| Compound | Space group | System | Functional | Density of states within about 0.4 eV of the Fermi level [states/eV per atom] |
|---|---|---|---|---|
| Al3Co4Si4 | I-43m | on the lattice of Mg3Co4Si4 | GGA-PBEsol | 0.436 |
| PtMgIn | F-43m | - | WC | 0.432 |